Calculated properties

Crystal	Case	Functional	Remark	ΔE‡ relative to the separated reactants [eV]	Largest step barrier relative to a minimum on the path [eV]
clean Ru(0001) surface	reaction HBpin → B(pin)* + H* (HBpin = pinacolborane), 1.01 nm² surface unit cell	r2SCAN+rVV10	this method missed its lab check on barriers; a higher saddle may lie on the way	-1.98	0.06